First-principles data

r2SCAN+rVV10 run on H-terminated Ge(110) (one H per surface Ge atom), etch step (*Ge)(*GeH)2GeH + CF2(g) → (*Ge)(*GeH)GeH-CF2-*GeH (CF2 inserting into the Ge-Ge chain bond), cell area 1.36 nm² finished: Ge-C bond length of the shorter new bond in the product structure = 2.00 Å, d_FS(Ge-C), longer of two new bonds = 2.00 Å